First-principles data

Ir4Ni5 [I4/mmm], neutral V(Ir), supercell of 27 atoms, under nickel-rich conditions / DFT (r2SCAN) / formation energy: 2.06 eV